compound & symmetry & case & method & remark & result \\
\hline
clean (111) surface of rhodium & - & surface Rh atom (bonded to H and 9 Rh, and to S of the adsorbate; 0.1 Å above the adsorbate-free surface's top heavy atom) beside reacted BuSH (split into C4H9S (on Rh) and H (on Rh)), coverage 1.01 per nm² & r2SCAN on r2SCAN+rVV10 geometries & other products may be lower & Q$_{Bader}$ of Rh (ground state) 0.06 e; Rh Bader charge (core-hole state, incl. hole charge) -0.06 e \\
cobalt disilicide (CoSi$_2$) & Fm-3m & fluorite-type structure, in tension along [110], other stresses relaxed & RPBE & the same calculation in r2SCAN missed its lab check; in r2SCAN an instability sets in before the peak; the crystal gives way abruptly & ideal strength in tension (first peak of the true stress vs. strain curve) 23.3 GPa \\
gaseous SiPh(OMe)3 & - & name: trimethoxy(phenyl)silane & ωB97M-V//ωB97X-D3(BJ) & - & C 2p character of the orbital vacated on vertical ionization 96 %; rms radius of the hole orbital for vertical ionization 1.9 Å \\
iridium (Ir) & Fm-3m & F bound to a monovacancy & DFT-r2SCAN & not checked against measurements & log10 of the vacancy concentration per host atom required to trap 50% of the F at 100 °C -55.5; log10 of the vacancy concentration per host atom required to trap 50% of the F at 400 °C -31.5; log10 of the vacancy concentration per host atom required to trap 50% of the F at 800 °C -20.4 \\
perovskite SrTiO3 with 1 Hf for Ti in 4 formula units & - & (001) film at -1% biaxial strain, space group P4, pseudocubic axes a ≤ b, single domain at 0 K and fixed strain & r2SCAN+rVV10 with PBEsol's Born charges and ε∞ & this method missed its lab check; functionals give different space groups; for one orientation of the dopants; the cell is polar, so this may be a frozen ferroelectric's response; omits the quantum motion that keeps real SrTiO3 non-polar & ⟨ε$_s$⟩ 255; through-thickness static relative permittivity 42.5; total (electronic + ionic) dielectric constant along a 361; static permittivity ε$_b$ 361; static k value in the c direction 42.5 \\
LaPt4In & F-43m & r2SCAN structure & r2SCAN+SOC + Boltzmann transport with a constant mean free path & the same calculation in r2SCAN missed its lab check; the mean Hall coefficient's sign depends on the scattering that is assumed & 295 K Hall concentration (unsigned, from the mean Hall coefficient) 4.81 ×10²² cm⁻³; μ$_H$/λ at 295 K (mean free path λ in nm) 0.538 cm²/Vs \\
MoOI adsorbed on Mo/Si-terminated tetragonal MoSi2(110) & - & - & r2SCAN+rVV10//rev-vdW-DF2 & the same calculation in rev-vdW-DF2 missed its lab check & adsorption energy E$_{ads}$ (negative = bound) -5.55 eV; formation energy (reference phases: Mo(s), HI(g), H$_2$O(g), H$_2$(g)) -2.32 eV \\
monoclinic hafnium dioxide & P2$_1$/c & boron interstitial ($\mathrm{B_{i}}$), charge +1, C1 symmetry & RPBE at r2SCAN's lattice & - & average distance between the defect B atom and 2 neighboring O atoms 1.426 Å \\
the reaction SiH4* → SiH3* + H* on Mo(110) precovered with 8.9 Cl per nm² & - & 1.12 nm² cell & rev-vdW-DF2 & not checked against measurements; an adsorbed state may be short-lived; it may split as it lands; the layer rearranges into a higher form than its reference, and a lower one may exist & reaction energy for separately adsorbed reactants and products 0.13 eV \\
amorphous InGaZnO_x (In/Ga/Zn molar ratio 1/3/6) & - & O atom (bonded to 1 Ga and 2 Zn; 2.67 Å from the defect) at interstitial H (charge -1; as H on metal; nearest metals Ga at 1.6 Å, Zn at 2.0 Å, Zn at 2.1 Å, Zn at 3.2 Å and Zn at 3.3 Å) & LAK on r2SCAN geometries & such values missed their lab check; a learned potential made the glass; usually not the lowest form at this charge; the sign means little, as η is near 1 & C_Q(¹⁷O) -4.43 MHz \\
gas-phase ligand exchange between RhCl(CO)$_2$ and Al(C$_2$H$_5$)$_3$ to form Rh(C$_2$H$_5$)(CO)$_2$ and Al(C$_2$H$_5$)$_2$Cl & - & - & ωB97M-V//ωB97X-D3(BJ) & not checked against measurements & molar reaction enthalpy Δ$_r$H at T = 298 K -102.8 kJ/mol; Gibbs free energy of the products relative to the reactants at 100 °C and 1 bar -97.9 kJ/mol; Gibbs free energy of the products relative to the reactants at 200 °C and 1 bar -97.1 kJ/mol; Gibbs free energy of the products relative to the reactants at 300 °C and 1 bar -96.3 kJ/mol; Gibbs free energy of the products relative to the reactants at 400 °C and 1 bar -95.5 kJ/mol \\
Cl/Si(100)-(2×1) (1 ML, one Cl per dimer atom) & - & C atom (in C4H10AlO; bonded to 3 H and C; one of 2 alike) of reacted AlMe2(OiPr) (split into C4H10AlClO (with Cl from the slab, with no bond to the surface) and CH3 (on Si)), coverage 0.85 per nm² & HSE06 ΔSCF on r2SCAN+rVV10 geometries & not checked against measurements; other products may be lower & shift in carbon 1s binding energy from that of carbon bonded to 3 H and one C in gaseous dimethylaluminium isopropoxide -0.84 eV \\
N_O defect in amorphous InGaZnO$_4$ with a low mass density of 5.53 g cm⁻³ & - & at an O site originally bonded to Zn at 1.98 Å, In at 2.15 Å, In at 2.40 Å, In at 2.40 Å, Fermi level at the conduction band minimum, against ½N2 and ½O2 & DFT-HSE06 & a learned potential made the glass; not checked against measurements, and a related check on crystals missed; a single hole may be bound too weakly; one site in one model & E$_f$ (q = 0) 4.60 eV \\
Cl-covered Si(001)-2×1 & - & reaction H2(g) + Cl* → H* + HCl(g) (exchange with a surface group; the two bonds swap partners) at a surface Ge atom next to Ge, 2.36 nm² cell & r2SCAN+rVV10 & - & d(H–Ge) at the TS (bond formed) 1.82 Å; d(H–Cl) at the TS (bond formed) 1.83 Å; R(H-H) in the transition-state geometry, bond broken 0.86 Å; TS bond length of the Ge–Cl bond that is cleaved 2.84 Å; lower bound on the imaginary frequency of the transition state 593 1/cm \\
the gas-phase dissociation GeMe2(OMe) → GeMe(OMe) + CH3 & - & - & r2SCAN-D4//ωB97X-D3(BJ) & not checked against measurements & bond strength (BDE, 0 K) 1.51 eV \\
AlCl3* → AlCl2* + Cl* on Al/Rh-terminated RhAl(110) & - & - & r2SCAN+rVV10//rev-vdW-DF2 & this method puts whole depositions too far uphill & reaction energy for separately adsorbed reactants and products -0.18 eV \\